PBE0-D3(BJ)//ωB97X-D3(BJ) run on dissociation of GeH2I2 into GeH2I and I in the gas phase (remark: not checked against measurements) finished: bond cleavage energy at 0 K = 2.72 eV
r2SCAN-D4//PBE0-D3(BJ) run on gas-phase reaction GaH(NMe2)2 → Ga(NMe2)2 + H (remark: not checked against measurements) finished: BDE_298 = 328.5 kJ mol⁻¹